DFT results

Nb4B2SnTe in P-6m2 by GGA-PBEsol -> bulk modulus B 161 GPa
CuAgB$_{2}$S$_{4}$ in I-4, No. 82 by PET-MAD-S 1.6+D3(BJ) (machine-learned potential) -> bulk modulus B 113 GPa
Ta2Pd in P4/nmm by GGA-PBEsol -> bulk modulus B 217 GPa
Be$_{2}$Cd$_{2}$SeTe$_{3}$ in Fmm2, No. 42 by GGA-PBEsol -> bulk modulus B 53 GPa
cubic K$_{2}$SiH$_{6}$ by r²SCAN -> bulk modulus B 21 GPa
V$_{3}$Pd$_{6}$Zn$_{2}$Cd in Cmmm, No. 65 by GGA-PBEsol -> bulk modulus B 182 GPa
MoSi$_{5}$C$_{6}$ in P3m1, No. 156 by PET-OMAD-S (machine-learned potential) -> bulk modulus B 214 GPa
Ba$_{2}$ZnO$_{2}$Br$_{2}$ in C2/m, No. 12 by GGA-PBEsol -> bulk modulus B 38 GPa
Sr$_{3}$CaGe$_{4}$ in Cm, No. 8 by GGA-PBEsol -> bulk modulus B 44 GPa
MnCoB in Ima2 by GGA-PBEsol -> bulk modulus B 275 GPa
AlSiS3 in P-31m by PET-OMat-S+D3(BJ) (machine-learned potential) -> bulk modulus B 41 GPa
ZrTiMoN$_{3}$ in P312, No. 149 by PET-OMat-S (machine-learned potential) -> bulk modulus B 264 GPa
AuCoSe$_{2}$ in P6$_{3}$/mmc, No. 194 by GGA-PBEsol -> bulk modulus B 99 GPa
Li$_{2}$MgCdSb$_{2}$ in P-4m2, No. 115 by PET-MAD-S 1.6+D3(BJ) (machine-learned potential) -> bulk modulus B 41 GPa
Ba$_{3}$CdO$_{4}$ in Cmmm, No. 65 by MACE-MPA-0 (machine-learned potential) -> bulk modulus B 48 GPa
CaFeS$_{2}$O$_{8}$ in C2/m, No. 12 by B3LYP -> bulk modulus B 56 GPa